Computed values

- a-InGaZnO4 at a low density of 5.24 g/cm³, 11 O atoms (those within 4 Å of the defect) at an O vacancy (charge +2; the missing O was bonded to 1 In, 1 Ga and 1 Zn; nearest metals Ga at 2.1 Å, In at 2.4 Å, Zn at 2.4 Å, Zn at 2.8 Å and In at 3.2 Å): r2SCAN (remark: not checked against measurements; a learned potential made the glass; without the cell's charged background, about 0.2 eV higher per unit of positive charge) mean O 1s binding energy shift in the initial-state approximation, relative to the same atoms without the defect 0.17 eV
- ordered Sc0.125Al0.875N (Cm), substitutional W on the Sc site (W_Sc), chemically ordered alloy, elemental reservoirs (Δμi = 0 for all species): HSE06 (remark: a hybrid suits this metal reservoir poorly; not checked against measurements) E_form (EF at midgap) 4.90 eV, stable charge state q at midgap EF 1 e, formation energy at the VBM for charge state +3 -2.31 eV, formation energy at the VBM for charge state +2 -0.35 eV, formation energy at the VBM for charge state +1 2.21 eV, formation energy at the VBM for charge state 0 6.37 eV
- NiSi2, (331) surface, fluorite structure, unreconstructed, terrace ending in a whole Si-Ni-Si layer, vicinal to (111), third lowest-energy edge termination in PBEsol at midway chemical potentials, whose least coordinated atom is Si with 4 neighbours, with 1 more Si atom per period than the crystal and its terraces would have: r2SCAN+rVV10 on rescaled PBEsol geometries (remark: not checked against measurements) γ_surf (chemical potentials midway between the pure elements' limits) 1.77 J m-2
- gaseous SeF5, name: selenium pentafluoride: B2GP-PLYP-D3(BJ)//ωB97X-D3(BJ) adiabatic electron affinity Eea 5.24 eV
- surface obtained by adding 0.8 HF units per nm² to clean Si(100) with p(2×2) dimer buckling, recoil ejection of H from the surface, H atom 0.07 Å below the topmost atom, with 1 H-Si bond to the surface, 3.666 eV recoil along the outward surface normal, 1.18 nm² cell, 0 K, single trajectory: r2SCAN molecular dynamics H restoring force (t = 2.15 fs) 2.91 eV/Å, H restoring force (t = 4.98 fs) 2.37 eV/Å, H restoring force (t = 9.26 fs) 0.78 eV/Å, H restoring force (t = 15.41 fs) 0.32 eV/Å
- a-HfO2-coated a-InGa3Zn2O8, mean line of the regular O atoms inside the amorphous HfO2 in a stack: r2SCAN ΔSCF on HSE06 geometries (remark: one small model of the interface; includes this model's interface dipole) O 1s binding energy relative to the valence band maximum of amorphous InGa3Zn2O8, calibrated to one measured peak 528.01 eV
- monoclinic HfO2, substitutional Tc impurity at the Hf site, total magnetic moment 0 μB for q = -3 and 1 μB for q = -4, metastable configuration at q = -3: DD-r2SCAN (remark: one charge is never the lowest (negative U); a lower electronic state was found; such values missed their lab check) Eem for electron capture at q = -3 (vertical, if radiative) 1.18 eV, E_abs for electron photoemission to the conduction band from q = -4 (vertical) 3.33 eV
- parallel bilayer of PtS2 on H-MoTe2 midway between AbA BcA and AbA CaB stacking, stacking notation starts at the bottom, capitals mark anions, common in-plane lattice imposed on the layers: HSE06-D3(BJ) on r2SCAN+rVV10 geometries (remark: not checked against measurements) potential step (top vacuum minus bottom vacuum) -172.9 mV